NaBiO<sub>2</sub> in R-3m, no. 166
functional: MACE-MPA-0 (machine-learned potential)
lowest zone-center optical phonon frequency (negative if imaginary): -46.97 cm-1

Pd in Fm-3m
functional: DFT-PBEsol
bulk modulus: 206 GPa
experimental value: bulk modulus 180.8 GPa (300 K)